Calculated properties

magnesium cadmium fluoride (MgCdF4) (Cmmm, No. 65), -1.5% biaxial strain in the (010) plane
functional: LDA
lowest zone-centre optic mode frequency (negative when imaginary): -71.80 cm⁻¹

FePtNi2 intermetallic (P2/m, No. 10)
functional: EAM (force field)
lowest zone-centre optic mode frequency (negative when imaginary): 91.91 cm⁻¹

B2PN (P-4m2, No. 115), at 2 GPa
functional: PBE
lowest zone-centre optic mode frequency (negative when imaginary): 411.5 cm⁻¹

manganese thallium telluride (Mn3TlTe3) (P63/m, No. 176)
functional: SevenNet-l3i5 (machine-learned potential)
lowest zone-centre optic mode frequency (negative when imaginary): 18.09 cm⁻¹

Ag3Cu2AuSn2 intermetallic (R3m, No. 160)
functional: MACE-MPA-0 (machine-learned potential)
lowest zone-centre optic mode frequency (negative when imaginary): 18.00 cm⁻¹

zinc-blende HgSe, -2.4% biaxial strain in the (111) plane
functional: r2SCAN
lowest zone-centre optic mode frequency (negative when imaginary): 120.7 cm⁻¹

AgNO2 (Imm2, No. 44), -1.2% uniaxial strain along [100]
functional: rVV10
lowest zone-centre optic mode frequency (negative when imaginary): 47.74 cm⁻¹

thallium aluminum antimonide (TlAlSb2) (P-4m2, No. 115), +3% shear strain between [100] and [001]
functional: PET-OMAD-S (machine-learned potential)
lowest zone-centre optic mode frequency (negative when imaginary): 37.28 cm⁻¹

In5N3As2 (I-4m2, No. 119)
functional: PBEsol
lowest zone-centre optic mode frequency (negative when imaginary): 32.79 cm⁻¹

TaW intermetallic (Cmmm, No. 65)
functional: r2SCAN
lowest zone-centre optic mode frequency (negative when imaginary): 144.8 cm⁻¹

cubic WO3, on the lattice of ReO3
functional: PET-MAD-S 1.6 (machine-learned potential)
lowest zone-centre optic mode frequency (negative when imaginary): -214.4 cm⁻¹

β-SiC, -1% biaxial strain in the (001) plane
functional: non-SCC DFTB (tight binding)
lowest zone-centre optic mode frequency (negative when imaginary): 800.0 cm⁻¹

chalcopyrite CdSiAs2 (I-42d, No. 122)
functional: PBE
lowest zone-centre optic mode frequency (negative when imaginary): 45.51 cm⁻¹

anatase HfO2
functional: MACE-MPA-0+D3(BJ) (machine-learned potential)
lowest zone-centre optic mode frequency (negative when imaginary): 100.2 cm⁻¹

zinc-blende InN, -2% biaxial strain in the (001) plane
functional: PBE+D3(BJ)
lowest zone-centre optic mode frequency (negative when imaginary): 452.9 cm⁻¹

hcp Cd (P63/mmc), at 4 GPa
functional: PBEsol
lowest zone-centre optic mode frequency (negative when imaginary): 48.50 cm⁻¹

LaAgOS (P3m1, No. 156), +0.8% biaxial strain in the (0001) plane
functional: PBE
lowest zone-centre optic mode frequency (negative when imaginary): 20.95 cm⁻¹

SnCdSSe (R3m), on the lattice of SnGeSSe
functional: PBEsol
remark: doubtful: it relaxed to a cell whose proportions differ from the given one's by over 8%
lowest zone-centre optic mode frequency (negative when imaginary): 74.83 cm⁻¹

Sc2MnS4Cl2 (I4/mmm, No. 139)
functional: PET-OMat-S (machine-learned potential)
lowest zone-centre optic mode frequency (negative when imaginary): -64.76 cm⁻¹

BaSrZr2O6 (Amm2)
functional: SevenNet-0+D3(BJ) (machine-learned potential)
lowest zone-centre optic mode frequency (negative when imaginary): -29.54 cm⁻¹

TiRu2Al intermetallic (P4/mmm, No. 123), +3% uniaxial strain along [001]
functional: LDA
lowest zone-centre optic mode frequency (negative when imaginary): 156.3 cm⁻¹

SiGe (P3m1)
functional: PET-OMAD-S (machine-learned potential)
lowest zone-centre optic mode frequency (negative when imaginary): 53.20 cm⁻¹

magnesium aluminum zirconium nitride (MgAl4ZrN6) (Cm, No. 8)
functional: PET-OMAD-S (machine-learned potential)
lowest zone-centre optic mode frequency (negative when imaginary): 195.5 cm⁻¹

scandium indium nitride (ScInN2) (P4/nmm, No. 129)
functional: PBE
lowest zone-centre optic mode frequency (negative when imaginary): 110.5 cm⁻¹

hafnium zirconium nitride (HfZrN2) (P4/mmm, No. 123), +1.6% biaxial strain in the (001) plane
functional: PBEsol
lowest zone-centre optic mode frequency (negative when imaginary): 172.2 cm⁻¹

titanium aluminum carbide (Ti2Al3C4) (P63/mmc, No. 194)
functional: PET-OMAD-S (machine-learned potential)
lowest zone-centre optic mode frequency (negative when imaginary): 88.04 cm⁻¹

aluminum bismuth oxide (AlBiO3) (R-3, No. 148)
functional: PBE+D3(BJ)
lowest zone-centre optic mode frequency (negative when imaginary): 106.2 cm⁻¹

ruthenium silicide (RuSi) (P213, No. 198), on the lattice of CoSi
functional: SevenNet-0 (machine-learned potential)
lowest zone-centre optic mode frequency (negative when imaginary): 161.6 cm⁻¹

RuAl2 intermetallic (I4/mmm, No. 139), +1% uniaxial strain along [100]
functional: PBE
lowest zone-centre optic mode frequency (negative when imaginary): 243.9 cm⁻¹

Ca2FeSbO6 (P4/mmm)
functional: SevenNet-0 (machine-learned potential)
lowest zone-centre optic mode frequency (negative when imaginary): -65.42 cm⁻¹

tantalum selenide (TaSe2), isolated sheet
functional: PBEsol
lowest zone-centre optic mode frequency (negative when imaginary): 152.4 cm⁻¹

hafnium tin oxide (HfSnO4) (Cm, No. 8)
functional: PBEsol
lowest zone-centre optic mode frequency (negative when imaginary): 82.64 cm⁻¹
orientationally averaged electronic relative permittivity εr,∞: 4.057
orientationally averaged refractive index in the long-wavelength limit: 2.014